Simulation summary

| Compound | Symmetry | System | Theory | Result |
|---|---|---|---|---|
| BaHgAsF | P4/nmm | (100) surface, 6.7 Å film | PBEsol | surface energy per unit area 0.55 J m⁻² |
| Cu4La2GeSb3 | P-4m2 | - | r2SCAN | calculated electronic band gap 0.00 eV |
| Zn6MgO7 | R3m | Al dopant on a Zn site (Al_{Zn}) (site 2 of 6), with 16.7% aluminum | HSE06 | calculated ε(lowest unoccupied) − ε(highest occupied) 0.000 eV |
| Ag4Rb2S3 | C2/m | - | HSE06 | calculated largest energy gap near the Fermi level 0.975 eV; calculated ε(lowest unoccupied) − ε(highest occupied) 0.975 eV |